First-principles data

Compound & System & Functional & Remark & Stable charge state at the VBM of 4H-SiC [e] & Stable defect charge in the n-type limit (E$_F$ = E$_{CBM}$) of 4H-SiC [e] \\
\hline
C vacancy near the interface of nitrided SiO$_2$ on the polar faces of 4H-SiC & 1.3 Å into the 4H-SiC from interface 1, the Si face, (0001), of 4H-SiC against nitrided SiO2, at a site bonded to 4 Si & TASK & one site in one model; shallow levels aren't counted; the defect moves or rebonds away from this site & 2 & -2 \\